According to HSE06, Mn on the Ga site (Mn_{Ga}) in monoclinic gallia (-1 charge state, spin-5/2, at the Ga site with 6 O neighbors at an average distance of 2.00 Å, near-Cs symmetry) has a net spin on all the Ga atoms of 0.03 electrons, a net spin on all the Mn atoms of 4.63 electrons and a net spin on all the O atoms of 0.34 electrons.

According to r2SCAN on r2SCAN+rVV10 geometries, a C atom (in C3H9Si; bonded to 3 H and Si; one of 3 alike) of reacted SiHMe3 (split into C3H9Si (on O) and H (on La)) on pristine (0001) facet of hexagonal-phase La2O3 (coverage 0.83 × 10¹⁴ cm⁻²) (remark: other products may be lower) has a Bader charge of C (ground state) of -0.77 e and a range of the initial-state C 1s shifts over the like atoms (highest less lowest) of 0.15 eV.

According to r2SCAN, an O atom (bonded to 1 In and 3 Zn; 2.99 Å from the defect) at interstitial H (charge -1; as H on metal; nearest metals Zn at 1.7 Å, In at 2.0 Å, Zn at 2.7 Å, In at 2.8 Å and Zn at 2.9 Å) in amorphous In-Zn oxide (In:Zn = 1:2) (remark: not checked against measurements; a learned potential made the glass; usually not the lowest form at this charge; includes a lasting rearrangement of the glass; without the cell's charged background, about 0.2 eV higher per unit of positive charge; with the core hole its sign may differ) has an initial-state O 1s binding-energy shift (relative to its element's mean in the defect-free film) of 0.27 eV and an initial-state O 1s binding-energy shift (relative to the same atom without the defect) of 0.20 eV.

At the harmonic transition-state theory on rev-vdW-DF2 level, the reaction Ru(CO)4* → Ru(CO)3* + CO* on Ru(0001) precovered with 9.8 H per nm² (1.02 nm² cell) (remark: this method missed its lab check on clean surfaces' barriers; may be too fast, as any rise to the separated fragments isn't counted) shows a log10 of the reaction probability per collision from the gas (300 °C, if the layer doesn't block it) of 0.0.

At the PBEsol at r2SCAN's lattice level, the vacancy-C pair (V_{B}–C_{B}) in boron nitride [F-43m] (charge -2, Cs symmetry, atom: the defect's C, with 4 N as neighbours) shows a single-atom (Einstein) wavenumber (stiffest axis, with all other atoms held) of 1035 cm-1.

At the HSE06 level, Os on Ga's site in zinc-blende GaP [F-43m] (net spin 0 μB at charge +1 and 1 μB at charge 0) (remark: such values missed their lab check) shows a relaxation energy (charge +1, from the geometry of charge 0) of 0.20 eV, a Huang Rhys factor (charge +1, from the geometry of charge 0) of 10, an effective phonon energy (charge +1, along the +1/0 configuration coordinate) of 17 meV, a relaxation energy (charge 0, from the geometry of charge +1) of 0.20 eV, a Huang Rhys factor (charge 0, from the geometry of charge +1) of 10 and an effective phonon energy (charge 0, along the +1/0 configuration coordinate) of 18 meV.

According to RPBE//r2SCAN+rVV10, the reaction Hf* + CNCH3(g) → Hf(CNCH3)* at a top Hf atom (originally bonded to 4 O and 3 Cl) on chlorinated (-111) facet of m-HfO2 carrying 9.2 Cl per square nanometre (1.31 nm² slab cell) (remark: not checked against measurements; includes the strain of a crowded layer; may include a rearrangement of the surface) has a reaction energy of the ligand's uptake of -2.61 eV.

At the HSE06 level, interstitial oxygen in amorphous indium gallium zinc oxide (In:Ga:Zn = 1:1:4) (site that relaxes to a peroxide ion in charge state 0, with one O bonded to Zn at 2.00 Å and In at 2.20 Å and the second O to two Zn at 1.97 and 1.99 Å, EF = E_CBM, μ referenced to ½O2) (remark: a learned potential made the glass; not checked against measurements, and a related check on crystals missed; one site in one model; includes a lasting rearrangement of the glass) shows a formation energy (charge -2) of -1.26 eV.